Computed values

## He + Ne system (two neutral atoms in free space), pair energy minus the sum of the isolated-atom energies, lowest state found
scalar-relativistic PBE0 results
remark: the same calculation in r2SCAN missed its lab check on noble gases' repulsion below 80 eV
energy relative to the separated atoms at R = 1.2 Å: 4.434 eV
energy relative to the separated atoms at R = 1.3 Å: 2.891 eV
energy relative to the separated atoms at R = 1.4 Å: 1.876 eV
energy relative to the separated atoms at R = 1.5 Å: 1.211 eV
energy relative to the separated atoms at R = 1.6 Å: 0.778 eV
energy relative to the separated atoms at R = 1.8 Å: 0.314 eV

## an isolated pair of neutral O and V atoms, lowest electronic state found, relative to the separate atoms
scalar-relativistic MP2 results
remark: not checked against measurements
energy relative to the separated atoms at R = 0.9 Å: 33.09 eV
energy relative to the separated atoms at R = 1 Å: 16.46 eV
energy relative to the separated atoms at R = 1.1 Å: 6.263 eV
energy relative to the separated atoms at R = 1.2 Å: -0.164 eV
energy relative to the separated atoms at R = 1.3 Å: -3.994 eV
energy relative to the separated atoms at R = 1.4 Å: -5.985 eV

## Ne + In system (two neutral atoms in free space), pair energy minus the sum of the isolated-atom energies, lowest state found
scalar-relativistic ωB97M-V results
remark: not checked against measurements
energy relative to the separated atoms at R = 3 Å: 0.018 eV

## an isolated pair of neutral Mg and Mo atoms, lowest electronic state found, relative to the separate atoms
scalar-relativistic CCSD(T) results
remark: not checked against measurements; less sure, as one determinant describes the pair poorly
energy relative to the separated atoms at R = 0.8 Å: 215.8 eV
energy relative to the separated atoms at R = 1.8 Å: 5.385 eV

## Ne + Zn system (two neutral atoms in free space), pair energy minus the sum of the isolated-atom energies, lowest state found
scalar-relativistic PBE0 results
remark: not checked against measurements
energy relative to the separated atoms at R = 0.45 Å: 806.6 eV
energy relative to the separated atoms at R = 0.5 Å: 590.0 eV
energy relative to the separated atoms at R = 0.6 Å: 336.6 eV
energy relative to the separated atoms at R = 0.7 Å: 204.6 eV
energy relative to the separated atoms at R = 0.8 Å: 128.4 eV
energy relative to the separated atoms at R = 0.9 Å: 78.87 eV

## Cu + Se system (two neutral atoms in free space), pair energy minus the sum of the isolated-atom energies, lowest state found
scalar-relativistic r2SCAN results
remark: not checked against measurements
energy relative to the separated atoms at R = 2 Å: -2.806 eV

## Sn + Ir system (two neutral atoms in free space), pair energy minus the sum of the isolated-atom energies, lowest state found
scalar-relativistic Hartree-Fock results
remark: not checked against measurements
energy relative to the separated atoms at R = 0.9 Å: 484.0 eV
energy relative to the separated atoms at R = 1 Å: 307.7 eV

## Cu + Ge system (two neutral atoms in free space), pair energy minus the sum of the isolated-atom energies, lowest state found
scalar-relativistic ωB97M-V results
remark: not checked against measurements
energy relative to the separated atoms at R = 0.6 Å: 806.3 eV
energy relative to the separated atoms at R = 0.7 Å: 467.0 eV
energy relative to the separated atoms at R = 0.8 Å: 278.0 eV
energy relative to the separated atoms at R = 0.9 Å: 166.9 eV
energy relative to the separated atoms at R = 1 Å: 98.08 eV
energy relative to the separated atoms at R = 1.1 Å: 58.62 eV

## Mg + Cd system (two neutral atoms in free space), pair energy minus the sum of the isolated-atom energies, lowest state found
scalar-relativistic Hartree-Fock results
remark: not checked against measurements
energy relative to the separated atoms at R = 3 Å: 0.373 eV

## an isolated pair of neutral Cr and Co atoms, lowest electronic state found, relative to the separate atoms
scalar-relativistic ωB97M-V results
remark: not checked against measurements
energy relative to the separated atoms at R = 0.5 Å: 1092.9 eV
energy relative to the separated atoms at R = 0.6 Å: 552.6 eV
energy relative to the separated atoms at R = 0.7 Å: 298.3 eV
energy relative to the separated atoms at R = 0.8 Å: 170.4 eV
energy relative to the separated atoms at R = 0.9 Å: 99.27 eV
energy relative to the separated atoms at R = 1 Å: 57.60 eV

## Rh + Cd system (two neutral atoms in free space), pair energy minus the sum of the isolated-atom energies, lowest state found
scalar-relativistic PBE0 results
remark: not checked against measurements
energy relative to the separated atoms at R = 0.35 Å: 8476.3 eV
energy relative to the separated atoms at R = 0.4 Å: 5815.7 eV
energy relative to the separated atoms at R = 0.45 Å: 4168.8 eV
energy relative to the separated atoms at R = 0.5 Å: 3088.9 eV
energy relative to the separated atoms at R = 0.6 Å: 1763.7 eV
energy relative to the separated atoms at R = 0.7 Å: 1009.7 eV

## Sc + Ni system (two neutral atoms in free space), pair energy minus the sum of the isolated-atom energies, lowest state found
scalar-relativistic r2SCAN results
remark: not checked against measurements
energy relative to the separated atoms at R = 1.8 Å: -2.523 eV

## P + Sc system (two neutral atoms in free space), pair energy minus the sum of the isolated-atom energies, lowest state found
scalar-relativistic PBE0 results
remark: not checked against measurements
energy relative to the separated atoms at R = 0.15 Å: 10954.1 eV
energy relative to the separated atoms at R = 0.2 Å: 6276.4 eV
energy relative to the separated atoms at R = 0.25 Å: 3987.3 eV
energy relative to the separated atoms at R = 0.3 Å: 2742.3 eV
energy relative to the separated atoms at R = 0.35 Å: 1883.7 eV
energy relative to the separated atoms at R = 0.4 Å: 1325.6 eV

## an isolated pair of neutral Al and Zr atoms, lowest electronic state found, relative to the separate atoms
scalar-relativistic ωB97M-V results
remark: not checked against measurements
energy relative to the separated atoms at R = 1.1 Å: 71.28 eV
energy relative to the separated atoms at R = 1.2 Å: 46.84 eV
energy relative to the separated atoms at R = 1.3 Å: 30.73 eV
energy relative to the separated atoms at R = 1.4 Å: 20.24 eV
energy relative to the separated atoms at R = 1.5 Å: 13.29 eV
energy relative to the separated atoms at R = 1.6 Å: 8.608 eV

## He + Re system (two neutral atoms in free space), pair energy minus the sum of the isolated-atom energies, lowest state found
scalar-relativistic MP2 results
remark: not checked against measurements; lacks spin-orbit coupling, which matters here
energy relative to the separated atoms at R = 0.6 Å: 142.0 eV
energy relative to the separated atoms at R = 0.7 Å: 83.69 eV
energy relative to the separated atoms at R = 0.8 Å: 51.20 eV
energy relative to the separated atoms at R = 0.9 Å: 32.05 eV
energy relative to the separated atoms at R = 1 Å: 20.42 eV
energy relative to the separated atoms at R = 1.1 Å: 13.14 eV

## Ne + Bi system (two neutral atoms in free space), pair energy minus the sum of the isolated-atom energies, lowest state found
scalar-relativistic CCSD(T) results
remark: not checked against measurements; lacks spin-orbit coupling, which matters here
energy relative to the separated atoms at R = 1.5 Å: 13.45 eV
energy relative to the separated atoms at R = 1.6 Å: 9.302 eV
energy relative to the separated atoms at R = 1.8 Å: 4.862 eV
energy relative to the separated atoms at R = 2 Å: 2.918 eV
energy relative to the separated atoms at R = 2.2 Å: 1.602 eV
energy relative to the separated atoms at R = 2.4 Å: 0.879 eV